Calculated properties

With DD-r²SCAN, we obtain for the point defect Sr_Hf in HfO2 (hafnium dioxide) [#29] (net spin 1 μB at charge +1 and 0 μB at charge 0) (remark: the same atoms are lower as another defect; from an extrapolated curve; such barriers missed their lab check, and real ones can be far lower) a classical hole capture barrier at charge 0 from the configuration coordinate diagram of 0.00 eV and a hole capture barrier from Marcus theory (initial charge state 0) of 0.01 eV.